PtGdSi(1 1 0) surface (space group I4_1md), 7.2 Å film
functional: r²SCAN
density of states N(E) averaged over approximately E_F ± 0.2 eV: 0.580 states/eV per atom
near-E_F spin polarization: 10.34 %
maximum site-projected spin moment: 6.858 μ_B

Ga4Pd2RhBa(11-20) surface (space group R-3m), 6.4 Å film
functional: r²SCAN
density of states N(E) averaged over approximately E_F ± 0.2 eV: 0.510 states/eV per atom

GaZr2N (space group R3m)
functional: HSE
density of states N(E) averaged over approximately E_F ± 0.2 eV: 0.310 states/eV per atom
Fermi velocity averaged over the Fermi surface: 5.729 10⁵ m/s

CuAuYSi2 (space group I-4m2)
functional: GGA-PBEsol
density of states N(E) averaged over approximately E_F ± 0.2 eV: 0.210 states/eV per atom
VRH shear modulus G: 68.13 GPa
Hill Young's modulus E_H: 174.2 GPa
elastic tensor component C11: 208.0 GPa
elastic tensor component C12: 66.76 GPa
elastic tensor component C13: 101.4 GPa

In3TiZr4(1 0 0) surface (space group I4/mmm), 10.8 Å film
functional: LDA
density of states N(E) averaged over approximately E_F ± 0.2 eV: 1.067 states/eV per atom

Bi2ZnLa6(10-10) surface (space group P-62m), 15.0 Å film
functional: HISS
density of states N(E) averaged over approximately E_F ± 0.2 eV: 1.116 states/eV per atom

IrMoZrHf(1 1 0) surface (space group F-43m), 11.5 Å film
functional: HSE
density of states N(E) averaged over approximately E_F ± 0.2 eV: 0.650 states/eV per atom

Y2ScAu (space group Imm2)
functional: PBEsol+SOC
density of states N(E) averaged over approximately E_F ± 0.2 eV: 1.004 states/eV per atom
Fermi velocity averaged over the Fermi surface: 2.544 10⁵ m/s

rutile molybdenum(IV) oxide
functional: GGA-PBEsol
density of states N(E) averaged over approximately E_F ± 0.2 eV: 0.539 states/eV per atom
near-E_F spin polarization: 36.53 %

Au3BaGe(1 0 0) surface (space group I4mm), 7.1 Å film
functional: r2SCAN+SOC
density of states N(E) averaged over approximately E_F ± 0.2 eV: 0.424 states/eV per atom

TiMoSe4 (space group Cm), sheet, 1 layer
functional: r2SCAN+D3(BJ)-ATM
density of states N(E) averaged over approximately E_F ± 0.2 eV: 0.538 states/eV per atom

AlWNbTi(1 1 0) surface (space group F-43m), 11.2 Å film
functional: HSE
density of states N(E) averaged over approximately E_F ± 0.2 eV: 0.350 states/eV per atom

BiSnAu2(0 0 1) surface (space group Pmmn), 7.8 Å film
functional: v2-sregTM
density of states N(E) averaged over approximately E_F ± 0.2 eV: 0.404 states/eV per atom

Sr2Cu (space group C2/m), (010) surface, 6.4 Å film
functional: r²SCAN
remark: doubtful
density of states N(E) averaged over approximately E_F ± 0.2 eV: 0.739 states/eV per atom

Ag2CuSnSe4 (space group I-4), (100) surface, 8.8 Å film
functional: HSE
density of states N(E) averaged over approximately E_F ± 0.2 eV: 0.309 states/eV per atom

SrAg2Zn (space group R3m), (11-20) surface, 6.8 Å film
functional: r²SCAN
remark: doubtful: the cells may differ in a second way, such as a distortion that only some of them made, so their differences needn't come from the stated change
density of states N(E) averaged over approximately E_F ± 0.2 eV: 0.487 states/eV per atom